We ran r2SCAN on orthorhombic CrMn2B4 (Immm) and found that its imaginary part of the interband dielectric function at 3 eV is 14 and its imaginary part of the interband dielectric function at 5 eV is 9.0.